With r2SCAN, we obtain for Sr2MnFe3As4(001) surface (space group P42/mcm, #132) a surface energy of 0.67 J/m2.
Calculations on CsHg4In2Ga3Se6S6 (space group P1, #1) with r2SCAN yield a density of 5.68 g/cm³ and a cohesive energy of 2.88 eV/atom.
Calculations on BaCN2(10-14) surface (space group R-3m, #166) with r2SCAN+rVV10 yield an ionization potential of 4.53 eV.
Calculations on Cu5Sc3In2O10 (space group C2221, #20) with r2SCAN yield a density of 5.33 g/cm³, an energy above competing phases of 36 meV/atom and a cohesive energy of 5.29 eV/atom.
Calculations on SiNF (space group Pca21) with r2SCAN yield a formation energy of -2.18 eV/atom.
Calculations on Ti2Fe4AlSiH (space group Pmmm, #47) with r2SCAN yield a volume of 10.6 Å³/atom.
With a learned potential, on a structure that the potential relaxed and DFT didn't, we obtain for LaAu2Be2 (space group I4/mmm, #139) a volume by a learned potential, on a structure that it relaxed and DFT didn't of 17.44 Å³ per atom, a formation energy by a learned potential, on a structure that it relaxed and DFT didn't of -0.419 eV per atom and an energy above rivals by a learned potential, on a structure that it relaxed and DFT didn't of 61 meV per atom.
With a learned potential, on slabs that it relaxed and DFT didn't, we obtain for Cs2Hg3C22 (space group P2/m, #10) a mean surface energy of the equilibrium shape, from slabs that a learned potential relaxed and DFT didn't of 0.59 J/m², a share of the equilibrium shape on its main form of face, from slabs that a learned potential relaxed and DFT didn't of 74 %, a flatness of the equilibrium shape, from slabs that a learned potential relaxed and DFT didn't of 8.61, an elongation of the equilibrium shape, from slabs that a learned potential relaxed and DFT didn't of 1.03 and a sphericity of the equilibrium shape, from slabs that a learned potential relaxed and DFT didn't of 0.48.
Calculations on Ba4MnIr4Cu (space group P2/m) with r2SCAN yield a bulk modulus of 33 GPa.
Calculations on Cu2SiTe3 (space group Cc, #9) with HSE06 yield a magnetic moment of 0.00 μB/atom.
With PBEsol, we obtain for Ba4As3 (space group I-43d) a density of 5.44 g/cm³, an energy above competing phases of 41 meV/atom and a states at Fermi level of 1.22 per eV per atom.
Calculations on Sc2MoSi2 (space group Immm, #71) with r2SCAN yield a magnetic moment of 0.00 μB/atom.